## 4H-SiC, P_{C}-Mg_{Si} pair, on the quasi-cubic site of C and the quasi-cubic site of Si, net spin 1 μB at charge 0 and 0 μB at charge -1
HISS results
mass-weighted lattice relaxation ΔQ between the 0 and -1 charge states: 0.95 amu^½ Å
maximum atomic displacement between charge states 0 and -1: 0.08 Å